DFT results

Q: What does HSE06-D3(BJ)//r2SCAN+rVV10 give for the reaction Co(CH3)* + Cl* → Co vacancy + CoCl(CH3)(g) at a top Co atom (originally bonded to 5 Cl) on CoCl2(10-14) (1.49 nm² cell) (remark: not checked against measurements; another spin state is close in energy)?
A: The etch product desorption energy is 2.39 eV.

Task: estimate the r2SCAN result for a Zn atom (bonded to 4 O at 1.95 to 2.09 Å) in low-density amorphous InGaZnO4 (4.75 g/cm³) (no defects, quench #5) (remark: such values missed their lab check; a learned potential made the glass).
Answer: QCC C_Q for Zn-67 22.9 MHz and asymmetry parameter η of the electric field gradient tensor 0.28

Q: What does r2SCAN+rVV10 give for polar Pca2₁ Hf0.5Zr0.5O2 containing La on 6.25% of cation sites together with compensating O-site vacancies on 1.56% of O sites (Hf15Zr15La2O63 SQS (one configuration), (111) film, in-plane strain 0% biaxial, single domain, long axis labelled 1, polarization axis labelled 3 with its sense taken from the fluorite parent) (remark: not checked against measurements)?
A: The effective piezoelectric coefficient d33,f of a clamped film along the film normal is -3.55 pm/V.

Q: What does PBE0-D3(BJ) give for gaseous BiCl2(NHtBu)?
A: The permanent electric dipole moment is 3.95 D, the E_HOMO is -7.16 eV, the theoretical HOMO-LUMO separation is 5.44 eV, the zero point energy is 366.9 kJ mol⁻¹, the standard absolute molar entropy, 298 K is 462 J/(mol K) and the strongest infrared absorption peak, harmonic wavenumber is 1250 cm⁻¹.

Task: estimate the rev-vdW-DF2 result for the reaction SiH2I* → SiHI* + H* on Si-terminated TaSi2(10-12).
Answer: length of the breaking Si-H bond in the transition state 2.20 Å, TS imaginary mode frequency with a frozen slab (absolute value) 328 cm⁻¹, q_Bader(ads) at the TS -0.50 e and zero-point energy contribution to the forward activation barrier -0.08 eV

Q: What does transition-state theory on rev-vdW-DF2//r2SCAN+rVV10 give for the reaction OH* + nPrCOOH → C4H7O2* + H2O (nPrCOOH = butanoic acid) on a-Al2O3 with an OH site density of 7.2 sites/nm² (supercell area 1.11 nm², p_gas = 10 Pa) (remark: this method missed its lab check on sticking probabilities; one patch of a glass that a learned potential made; the slab has a lower form; with estimated vibrations)?
A: The Arrhenius activation energy E_a with the adsorbed state as initial state, T = 250 °C is 0.53 eV, the log k (base 10, k in s⁻¹) for the surface reaction from the adsorbed state at 250 °C is 7.7, the log10 of the rate constant of the reverse reaction in s⁻¹ at 250 °C is 11.6 and the log10 of the reactive uptake coefficient at 250 °C is 0.0.

Task: estimate the HSE06 on r2SCAN geometries result for 3C-SiC (F-43m) with Ge on 3.12% of the C sites (1.5×10²¹ cm⁻³) (periodic array of neutral dopants, at the undoped r2SCAN lattice, no spin-orbit coupling) (remark: not checked against measurements).
Answer: v_doped/v_undoped (conduction band velocity, supercell folding corrected, at the filling level for one electron per dopant) 1, spectral weight of the unfolded conduction band at the hypothetical E_F for n = N_dopant 92 %, Ge character of the CB (at E_F for 1 e⁻ per dopant) 2.7 % and percentage contribution of the replaced atom to the undoped conduction band, at the level it would fill to if each dopant gave one electron 0.9 %

Q: What does rev-vdW-DF2 give for the surface reaction *BH → *B + *H on the Mo(110) surface already carrying 23.2 boron atoms per nm² (supercell area of 1.12 nm²) (remark: not checked against measurements)?
A: The reaction energy relative to isolated adsorbed species, without coadsorbate interactions is -0.47 eV.

Q: What does PBE0-D3(BJ) on r2SCAN+rVV10 geometries give for one H2 molecule in a-SiO2 (at one supercell's bottleneck, ringed by 6 Si and 6 O atoms and centred 2.3 Å from the nearest atom of the empty host, with a closest H–O contact of 2.42 Å) (remark: not checked against measurements; a learned potential made the glass)?
A: The E_TS − E_gas for permeation (TS: highest point of the easiest path through the glass, gas: free-gas reference state) is 0.24 eV and the diffusion barrier (highest point on the lowest-barrier path through the glass, relative to the lowest-energy site) is 0.40 eV.

Task: estimate the optB86b-vdW result for a parallel bilayer of boron phosphide on MoS2 in AbA Ca stacking (sites lettered from the bottom, anions in capitals, strained to a common lattice) (remark: not checked against measurements).
Answer: theoretical electronic band gap 0.94 eV

Task: estimate the PBEsol result for wurtzite AlN with Gd on 8.33% of the cation sites ((0001) film at +2% biaxial strain, one quasi-random Al44Gd4N48 cell) (remark: not checked against measurements).
Answer: unit-cell parameter a 3.240 Å and c-axis lattice constant 4.962 Å

Q: What does harmonic transition-state theory on rev-vdW-DF2 give for the reaction SiI* + H* → HI* + Si* on Si-terminated IrSi(011) (axes b < a < c) (remark: this method missed its lab check on barriers; an adsorbate has partly split; no saddle, and the path may rise further)?
A: The common logarithm of the rate constant of the forward reaction in s⁻¹ per site, at 200 °C and unit coverages is 1.0, the common logarithm of the rate constant of the forward reaction in s⁻¹ per site, at 300 °C and unit coverages is 3.1 and the common logarithm of the rate constant of the forward reaction in s⁻¹ per site, at 400 °C and unit coverages is 4.6.

Q: What does PBEsol on HSE06 geometries give for the mean line of the regular Si atoms inside the Si in a stack of model structure 2 for the SiO2-on-Si(111) system (remark: one small model of the interface; the frozen core made Si's shifts 12% too large in test molecules)?
A: The site-to-site standard deviation of the initial-state Si 2p binding energy shift is 0.06 eV.

Task: estimate the r2SCAN ΔSCF on r2SCAN+rVV10 geometries result for a Br atom (bonded to 3 Ru of the surface) of adsorbed atomic Br on bare Ru(0001) (coverage 0.99 per nm²).
Answer: Br 3d5/2 core-level binding energy relative to E_F (calibrated against one experimental peak) 69.30 eV

Task: estimate the rev-vdW-DF2 result for the reaction TaCl3* → TaCl2* + Cl* on Al-terminated Al3Ta(110) (remark: this method missed its lab check).
Answer: activation energy (E_a) relative to the adsorbed reactant state 0.36 eV and transition-state energy relative to the gas-phase reactant -3.60 eV

Q: What does BEEF-vdW on rev-vdW-DF2 geometries give for an ordered monolayer of the carboxylic acid C5H10O2 (R-COOH → RCOO* + ½ H2, R = butyl) on pristine Ta(110) (3.72 molecules/nm², 2 per cell) (remark: this kind of calculation missed its lab check; such changes were mostly too negative; a carboxylate has bent over, and binds through its carbon too)?
A: The change in work function after coating (Δφ) is -1.59 eV.

Q: What does r2SCAN+rVV10 give for Ca-Hf co-doped wurtzite AlN with 16.7% Ca and 16.7% Hf on the cation sites ((0001) film, in-plane biaxial strain +2%, a single quasi-random Al32Ca8Hf8N48 configuration) (remark: not checked against measurements)?
A: The unit-cell parameter a is 3.364 Å and the c-axis lattice constant is 5.029 Å.

Q: What does r2SCAN+rVV10//rev-vdW-DF2 give for the H-transfer step from adsorbed CH3CH(CH2)OH to the Ir(111) surface, CH3CH(CH2)OH* → CH2CH(CH2)OH* + H* (remark: the same calculation in rev-vdW-DF2 missed its lab check)?
A: The activation energy (E_a) relative to the adsorbed reactant state is 0.48 eV.

Task: estimate the HSE06 result for Co diffusing interstitially in wurtzite aluminum nitride (path: the lowest for long-range travel within one plane, charge +1) (remark: not checked against measurements).
Answer: migration barrier 1.67 eV and migration volume ΔV_m = ∂E_m/∂P 6.5 Å³

Q: What does LDA give for tetragonal P42/nmc HfO2 with Mg substituting 3.12% of the cation sites and charge-compensating vacancies on 1.56% of the O sites (in-plane lattice fixed to the polar phase's (111) plane at +3% biaxial strain, most stable orientation of this phase, one Hf31MgO63 special quasirandom structure) (remark: the same calculation in r2SCAN+rVV10 missed its lab check; the tetragonal cell is distorted, and is tetragonal only on average)?
A: The average low-frequency dielectric constant at constant strain is 31.3, the static ε^S_33 in the film frame, fourfold axis at ~55° to the film normal is 22.4, the lowest principal low-frequency permittivity at constant strain, electronic plus ionic is 18.2, the middle principal static relative permittivity at fixed strain is 25.0 and the largest principal static dielectric constant at fixed strain is 50.8.

Q: What does r2SCAN give for an O atom (bonded to 3 In and 1 Zn at 2.01 to 2.43 Å) in amorphous oxide with a metal composition of In:Ga:Zn = 10:1:1 (no defects, quench #4) (remark: such values missed their lab check; a learned potential made the glass)?
A: The ¹⁷O quadrupole coupling constant (C_Q) is 1.97 MHz and the asymmetry parameter η of the electric field gradient tensor is 0.68.

Task: estimate the harmonic transition-state theory on optB88-vdW//rev-vdW-DF2 result for scission of CH4* into CH3* and H* on γ-TiAl(110) terminated by Al (remark: the same calculation in rev-vdW-DF2 missed its lab check on barriers; a lower minimum than the products' lies just after the saddle).
Answer: log10(k_rev/s⁻¹) at 300 °C, per site at unit coverages 0.0

Task: estimate the rev-vdW-DF2//r2SCAN+rVV10 result for the reaction Zr(CH3)* + 3 F* → Zr vacancy + ZrF3(CH3)(g) at a top Zr atom (originally bonded to already come out onto the surface, 6.4 Å from its site, and has 6 F) on fluorinated monoclinic ZrO2(-111), with 18.0 F per nm² (in a rebuilt form of the surface, 1.33 nm² cell) (remark: not checked against measurements; includes a rearrangement of the surface; the surface has many rebuilt forms, and lower ones may exist; the surface is metastable, as it has a lower form).
Answer: etch product desorption energy 1.59 eV

Task: estimate the HSE06 on r2SCAN geometries result for Ga interstitial in carbon-doped oxide (SiCOH) with CH3:Si = 2:3 (total charge +1, sample mean over the set of cells) (remark: not checked against measurements; the glass is a bond-switching model).
Answer: energy barrier to migrate 10 Å from the most stable site 0.71 eV